Formula  Symmetry  Theory  Remark  Excess enthalpy over a mechanical mixture of P-43m Cd3ZnSe4 and P-43m Cd3ZnTe4 [meV per atom]
rhombohedral Cd3ZnTe3Se  R3m  HSE06  doubtful: it includes the strain energy of another functional's geometry  11.85